Simulation summary

[r²SCAN+rVV10] monoclinic Ac4TeS5 (Cc): ΔEf = -2.38 eV per atom
[r²SCANh] triclinic IrIn19Bi12O48 (P-1): ΔEf = -1.49 eV per atom